DFT (r2SCAN) gives the Si_2O≡Si• dangling bond with added NH2, near the Al2O3/Si(001) interface (0.6 Å from the bottom Al2O3/Si(001) interface (interface 2), on the Si side) (remark: one site in one model; the site was built around H, so may be tight; a lower structure may be missing; the passivant also bonds to other atoms; not checked against measurements) a ΔE of passivation with N2 and H2 molecular references at E_F = E_midgap(Si), negative = exothermic of -2.81 eV and a passivation reaction energy ΔE_r (products minus reactants, NH3 source, 1/2 H2 by-product, E_F at mid-gap of Si) of -1.82 eV.
r²SCAN+rVV10 gives an S vacancy with added NH near the interface of amorphous HfO2 on monolayer MoS2 (1.5 Å into the monolayer MoS2 from interface 1) (remark: one site in one model; the passivant doesn't stay bonded at the defect; includes a wider rearrangement of the stack; not checked against measurements) a passivation reaction energy (negative if exothermic) exchanging atoms with N2 molecules and H2 molecules (Fermi level at mid-gap of monolayer MoS2) of -3.20 eV and a passivation reaction energy (negative if exothermic) from NH3, releasing H2 (Fermi level at mid-gap of monolayer MoS2) of -2.20 eV.
HISS gives a V_O + NH complex near the a-HfO2/a-SiO2 interface (1.2 Å from interface 1 on the amorphous HfO2 side) (remark: one site in one model; a nearby site is lower; a lower state of another sort isn't counted; a lower structure may be missing; not checked against measurements) a reaction energy of passivation referenced to N2 and H2 molecules (exothermic < 0), Fermi level at amorphous HfO2 mid-gap of -1.30 eV and an energy of the passivation reaction with NH3 that releases H2 (negative = exothermic), E_F at midgap of amorphous HfO2 of -0.07 eV.